{"formula": "TiSnO4", "sg": "Cmmm", "xc": "HSE06 with independent particles", "Abbe number on HSE06's bands": 25.1, "electronic permittivity by independent particles on HSE06's bands": 4.43, "absorption coefficient at 193 nm on HSE06's bands [per μm]": 54.15}